{"compound": "wurtzite gallium mononitride", "space_group": "P6₃mc", "system": "nearest-neighbor Beᵢ–Al_{Ga} pair, charge +2, atom: Be with 3 N at 1.67 to 1.68 Å, 1 Al at 2.24 Å and 5 Ga at 2.26 to 2.59 Å, part of the defect", "method": "HSE06 ΔSCF on r2SCAN geometries", "remark": "such values missed their lab check, which had only other elements", "ΔE_B(Be 1s) relative to Be_Ga (q = -1) [eV]": 2.79}